Calculations on Mo13W12N36 (P3) (nonmagnetic calculation) with r²SCAN yield a cell volume per atom of 10.8 A^3/atom. With r²SCAN, we obtain for rock-salt CaTe a magnetization M of 0.00 μB per atom.